Calculated properties

Within r2SCAN+rVV10, Pnma BeAl2O4(100) on P63/mmc MoS2(0001) is found to have a work of separation of 0.62 J/m², a shortest distance across of 2.46 Å and an interface dipole of 0.58 eV.